{"formula": "Ni2Cu2In5Bi", "sg": "P3m1", "case": "on the lattice of Ni2Ag2In5Bi", "xc": "HSE12s+SOC", "density of states within about 0.2 eV of the Fermi energy [states/eV per atom]": 0.373}